Task: estimate the r²SCAN result for cubic PtBe (P2_13, cubic).
Answer: atomic volume 11.8 A^3/atom

Task: estimate the r²SCAN result for triclinic KBa7Sr7Gd(O2)16 (P1, triclinic).
Answer: atomic volume 15.5 A^3/atom

Q: What does r²SCAN give for hexagonal Zr3WC4 (P6_3/mmc, hexagonal)?
A: The atomic volume is 12.2 A^3/atom.

Task: estimate the r²SCAN result for orthorhombic Fe2CoPb (Cmcm, orthorhombic).
Answer: atomic volume 15.3 A^3/atom

Task: estimate the r2SCAN+rVV10 result for Sc5Ge4Se14 (C2/m).
Answer: atomic volume 24.9 A^3/atom

Task: estimate the rev-vdW-DF2 result for orthorhombic AlAsS3 (Cmc2_1, orthorhombic).
Answer: atomic volume 21.6 A^3/atom

Q: What does r²SCAN give for monoclinic MgHf12N6S12 (C2/m, monoclinic) (NSP calculation)?
A: The atomic volume is 16.9 A^3/atom.

Task: estimate the r²SCAN result for monoclinic Th2Ir2Pt4Ga (C2/m, monoclinic) (NSP calculation).
Answer: atomic volume 18.6 A^3/atom

Q: What does r²SCAN give for ErZnSi (P63/mmc)?
A: The atomic volume is 18.9 A^3/atom.

Task: estimate the r2SCAN+rVV10 result for orthorhombic CsPrTeBr2 (Pnma, orthorhombic).
Answer: atomic volume 38.8 A^3/atom

Task: estimate the r²SCAN result for hexagonal NdMg35B72 (P6/mmm, hexagonal).
Answer: atomic volume 9.7 A^3/atom

Task: estimate the r²SCAN result for triclinic Cd17Al2Si6O32 (P-1, triclinic).
Answer: atomic volume 13.2 A^3/atom

Task: estimate the r²SCAN result for monoclinic HfTa2Nb2W12Os2 (C2/m, monoclinic).
Answer: atomic volume 16.3 A^3/atom

Q: What does r²SCAN give for hexagonal Sc3Ti2Si3 (P6_3/mcm, hexagonal)?
A: The atomic volume is 17.7 A^3/atom.

Task: estimate the r²SCAN result for trigonal Mo4PdAu3C2 (P-3m1, trigonal).
Answer: atomic volume 14.5 A^3/atom

Task: estimate the r²SCAN result for Ir3Zn2Al2 (I4/mmm).
Answer: atomic volume 13.4 A^3/atom